DFT results

Formula & Case & Functional & Remark & C_Q(¹⁷O) [MHz] \\
\hline
amorphous InGaZnO4 (cooled at 270 K/ps) & O atom (bonded to 1 Ga and 2 Zn; 3.80 Å from the defect) at an O vacancy holding two H (charge +2; as one H on metal and a hydroxyl; the missing O was bonded to 1 In, 1 Ga and 2 Zn; nearest metals Ga at 1.8 Å, Zn at 2.1 Å, In at 2.3 Å, Zn at 2.5 Å and Zn at 3.3 Å) & LAK on r2SCAN geometries & such values missed their lab check; a learned potential made the glass & 3.90 \\